Calculations on TaCoAs2 (P6_3/mmc, no. 194) with r2SCAN yield a modulus of rigidity (G) of 97 GPa and a modulus of elasticity of 246 GPa.
Calculations on LiCoAs (P4/nmm) with r2SCAN yield a modulus of rigidity (G) of 39 GPa and a modulus of elasticity of 96 GPa.
With r2SCAN, we obtain for Sr2IrO5 (Pna21) a modulus of rigidity (G) of 51 GPa and a modulus of elasticity of 132 GPa.
Calculations on CuO (C2/c) with r²SCAN+U yield a modulus of rigidity (G) of 47 GPa and a modulus of elasticity of 127 GPa.
With r²SCAN+U, we obtain for MoPO4 (Imma, no. 74) a modulus of rigidity (G) of 53 GPa and a modulus of elasticity of 136 GPa.
With r²SCAN+U, we obtain for Sc3MoO6 (R-3, no. 148) a modulus of rigidity (G) of 75 GPa and a modulus of elasticity of 197 GPa.
Calculations on Ba4TiAs4 (P-43n, no. 218) with r2SCAN yield a modulus of rigidity (G) of 19 GPa and a modulus of elasticity of 49 GPa.
Calculations on TiTa2FeCoGeC3 (P4mm) with r2SCAN yield a modulus of rigidity (G) of 133 GPa and a modulus of elasticity of 334 GPa.